- HgPb2I2Cl2 (Cm): DFT (r2SCAN) harmonic average of the effective mass of holes over crystal directions 0.601 mₑ, maximum zone-centre phonon frequency ω_max of the modelled cell 181.9 1/cm
- MgLi₂SnSe₄ (I4̄, no. 82): DFT-PBEsol C33 43.47 GPa, C44 18.56 GPa, maximum zone-centre phonon frequency ω_max of the modelled cell 349.0 1/cm, isotropic Poisson ratio (VRH) 0.334, longitudinal wave velocity of the polycrystalline aggregate 3.527 km/s, polycrystalline transverse sound velocity 1.761 km/s
- NbCrC₂ (P4/mmm, no. 123): r2SCAN+rVV10 total magnetic moment per atom 0.6 μ_B/atom
- Ni₆SnPb (Cmmm, no. 65): DFT (r2SCAN) formation energy from the elements 0.0 eV per atom
- HfTiNb₈ (Cmmm, no. 65), biaxially strained by +4.5% in the (010) plane: PET-MAD-S 1.6 (machine-learned potential) lowest ω_opt(Γ) (< 0 if imaginary) 36.86 1/cm
- Pb₃InO (Pm3̄m, no. 221): DFT-PBEsol lowest ω_opt(Γ) (< 0 if imaginary) 37.69 1/cm
- CaLa₂InN (P4/mmm, no. 123): PET-OMat-S (machine-learned potential) lowest ω_opt(Γ) (< 0 if imaginary) 53.49 1/cm
- L12 Ni3Fe (Pm-3m), -3% uniaxial strain along [110], other dimensions held: OFR2 total magnetic moment per atom 1.2 μ_B/atom; vs lab value: unstrained Ni3Fe (Cu3Au type, Pm-3m): saturation moment per atom = 1.2 μB (ordered, approximate)
- AgCu₃ (Cmmm, no. 65): TM calculated band gap 0.0 eV
- Ba₂CuNiGe₆ (Amm2, no. 38): DFT-PBEsol cell volume per atom 20 Å³ per atom
- Ba6S5Te (C2/m): DFT-PBEsol (remark: doubtful) electron effective mass m* 0.41 mₑ
- Ge2SSe3 (Pmn21): rVV10 DOS near EF (about ±0.4 eV) 0.433 states/eV per atom
- NaAuTe (F4̄3m, no. 216): PET-MAD-S 1.6 (machine-learned potential) formation energy from the elements -0.4 eV per atom
- Cs₄RbAgO₂Te (P4/mmm, no. 123): DFT-PBEsol electron effective mass m* 0.44 mₑ
- GaBP₂ (P4̄m2, no. 115), -1% [001] uniaxial strain: MN12-SX calculated band gap 1.2 eV
- Sr₂CN₂ClBr (Cm, no. 8): OFR2 electron effective mass m* 0.46 mₑ